The Mg<sub>Ga</sub>-V<sub>N</sub> associate in wurtzite gallium nitride (charge +1, spin 1/2, about Cs symmetry, nucleus: Ga with 4 N at 1.93 to 2.00 Å, 5.29 Å from the atom with the most spin, mean of 2 alike) was studied in PBEsol on HSE06 geometries (remark: this charge is never the stable one; rough, as it's sensitive to the k-mesh; the isotropic part lacks core polarization), where its ⁶⁹Ga isotropic hyperfine coupling equals 23.5 MHz and its anisotropic part (A∥ − a<sub>iso</sub>)/2 of the ⁶⁹Ga hyperfine interaction equals 1.68 MHz.